Computed values

According to LDA, Mg2SeTe3Zn2 in P-4m2, #115 has a B0 of 49 GPa.
According to PBEsol, FSe2Ta in Imma, #74 has a B0 of 82 GPa.
At the PET-OMat-S (machine-learned potential) level, AsIn4P2Sb in P3m1, #156 shows a B0 of 47 GPa.
At the r2SCAN level, IrPt2 in P-3m1, #164 shows a B0 of 305 GPa.
At the PET-OMat-S (machine-learned potential) level, Cd2LaZn3 in P6/mmm, #191 shows a B0 of 60 GPa.
According to SevenNet-0 (machine-learned potential), Cu2Te3Ti in Imm2, #44 has a B0 of 42 GPa.
According to PBEsol, Al3Ga2Mg3Zn in P-62m, #189 has a B0 of 64 GPa.
According to PET-OMat-S (machine-learned potential), CHf3N3Zr in Pm-3m, #221 has a B0 of 248 GPa.
According to LDA, AgBiSTe in R3m, #160 has a B0 of 72 GPa.
At the PBEsol level, Cd2Zn4Se4STe in P1 shows a B0 of 59 GPa.
According to PET-OMat-S (machine-learned potential), CuNi3Ti4 in Pmmm, #47 has a B0 of 148 GPa.
According to PET-OMat-S (machine-learned potential), LaRu2GeSi in I4mm has a B0 of 120 GPa.
At the MACE-MPA-0+D3(BJ) (machine-learned potential) level, AsCa2NaO in P4/mmm, #123 shows a B0 of 64 GPa.
According to MACE-MPA-0 (machine-learned potential), CoMnRhTa in I-4m2, #119 has a B0 of 170 GPa.
At the PET-OMAD-S (machine-learned potential) level, Cd4SnS3Se2 in Imm2 shows a B0 of 69 GPa.
At the HSE06 level, AuCoIn4 in P4/mmm, #123 shows a B0 of 85 GPa.
According to PBEsol, CSb2Ti6 in P-62m, #189 has a B0 of 144 GPa.
At the PBEsol level, InRhSn in Ima2, #46 shows a B0 of 117 GPa.
At the PBEsol level, Li2Rb2SeTe in P4mm, #99 shows a B0 of 21 GPa.
At the SevenNet-l3i5 (machine-learned potential) level, Cl4La4S3Se in Pm, #6 shows a B0 of 55 GPa.
According to SevenNet-l3i5 (machine-learned potential), CsI2K2ORb in I4mm, #107 has a B0 of 12 GPa.
At the PBEsol level, Br4Cs5H in I4/m, #87 shows a B0 of 11 GPa.
According to PET-OMat-S (machine-learned potential), KLiO in P4/nmm, #129 has a B0 of 35 GPa.
According to PBEsol, Ir3NiRu2Sc6 in C2/m, #12 (remark: doubtful: it relaxed to a cell whose proportions differ from the given one's by over 8%) has a B0 of 165 GPa.
At the PBEsol level, Ni9CuAg2 in C2/m (remark: doubtful: it relaxed to a cell whose proportions differ from the given one's by over 8%) shows a B0 of 195 GPa.
According to MACE-MPA-0 (machine-learned potential), Al3Co5FeSi3 in Imm2, #44 has a B0 of 242 GPa.
At the Stillinger-Weber (force field) level, Cd7Te8Zn in P3m1, #156 shows a B0 of 44 GPa.
At the HSE03 level, Sc3Pd2Cu in P4/mmm shows a B0 of 106 GPa.
At the HSE06 level, Cd2O8Sn3 in C2/m, #12 shows a B0 of 120 GPa.
At the PBEsol level, Cl6INa in R-3, #148 shows a B0 of 12 GPa.
According to PBEsol, Ag2La in I4/mmm, #139 has a B0 of 70 GPa.
At the SevenNet-l3i5 (machine-learned potential) level, Ba3Hf3P4Sb2 in P-1, #2 shows a B0 of 64 GPa.